DFT results

## HgPb3S4 (P-43m)
r²SCAN results
remark: doubtful: the cell and its end members may not have kept one structure
enthalpy of mixing ΔH_mix from the F-43m end members HgS and PbS: 28.97 meV atom⁻¹

## HgPbS2 (#115)
HSE06 results
remark: doubtful: the cell and its end members may not have kept one structure
enthalpy of mixing ΔH_mix from the F-43m end members HgS and PbS: 34.55 meV atom⁻¹

## Hg3PbS4 (#215)
PBEsol results
remark: doubtful: the cell and its end members may not have kept one structure
enthalpy of mixing ΔH_mix from the F-43m end members HgS and PbS: 20.60 meV atom⁻¹